DFT results

With B3LYP-D4/C-PCM, we obtain for the intermediate in the aqueous cleavage of the Si-O bond of Si(OH)3-OGe(OH)3 (a cluster model of SiGe's oxide) by two HF (3 further explicit waters, etchant at 1 mol/L, its parts already together, associative path; at this point: adduct) a Si-O distance (bond to the leaving group) of 1.809 Å, a Si-F distance (new bond) of 1.721 Å and an angle between the new bond and the bond to the leaving group of 178 degrees.
Calculations on the eighth transition state in the aqueous cleavage of the Si-O bond of Si(NH2)2(OH)-OSiH3 (a cluster model of silicon oxynitride) by H3PO4 with H3O⁺ (3 further explicit waters, etchant at 1 mol/L, its parts already together, associative path; at this point: Si-O breaks) with B3LYP-D4/C-PCM yield a Si-O distance (bond to the leaving group) of 2.434 Å and a magnitude of the imaginary frequency of 93 cm-1.
With B3LYP-D4/C-PCM, we obtain for the second transition state in the aqueous cleavage of the Si-O bond of Si(CH3)(OH)2-OSi(OH)3 (a cluster model of a low-k organosilicate) by H3PO4 with H3O⁺ (3 further explicit waters, etchant at 1 mol/L, its parts already together, associative path; at this point: H transfer) a Si-O distance (bond to the leaving group) of 1.864 Å and a magnitude of the imaginary frequency of 611 cm-1.
Calculations on the third intermediate in the aqueous cleavage of the Si-O bond of SiF-O at a corner of the prism Si6O9, on the edge between its two triangles, whose other corners bear H (a cluster model of SiO2) by water (3 further explicit waters, in pure water, associative path; at this point: adduct) with B3LYP-D4/C-PCM yield a Si-O distance (bond to the leaving group) of 2.006 Å.
Calculations on the first transition state in the aqueous cleavage of the Si-O bond of Si(CH3)2-O in the ring Si(CH3)2O(SiH2O) (a cluster model of a low-k organosilicate) by water (3 further explicit waters, in pure water, associative path; at this point: Si-O forms) with B3LYP-D4/C-PCM yield a Si-O distance (bond to the leaving group) of 1.735 Å, a magnitude of the imaginary frequency of 66 cm-1, a Si-O distance (forming bond) of 2.776 Å and an angle between the forming bond and the bond to the leaving group of 163 degrees.
With B3LYP-D4/C-PCM, we obtain for the fourth transition state in the aqueous cleavage of the Si-O bond of SiF-O at a corner of the prism Si6O9, on the edge between its two triangles, whose other corners bear H (a cluster model of SiO2) by H3PO4 (3 further explicit waters, etchant at 1 mol/L, associative path; at this point: Si-O breaks) (remark: the vibrations don't confirm a saddle) a Si-O distance (bond to the leaving group) of 3.247 Å and a magnitude of the imaginary frequency of 28 cm-1.
With B3LYP-D4/C-PCM, we obtain for the second transition state in the aqueous cleavage of the Si-O bond of Si(OH)3-OH by water (helped by acetic acid) (3 further explicit waters, etchant at 1 mol/L, associative path; at this point: Si-O breaks) a Si-O distance (bond to the leaving group) of 2.288 Å and a magnitude of the imaginary frequency of 162 cm-1.
With B3LYP-D4/C-PCM, we obtain for the first intermediate along the pathway for aqueous Si–O cleavage by H₃PO₄ in SiO₂ modeled as the SiF₃-OSiF₃ cluster (3 further explicit waters, etchant at 1 mol/L, associative path; at this point: adduct) a Si-O distance (bond to the leaving group) of 1.669 Å.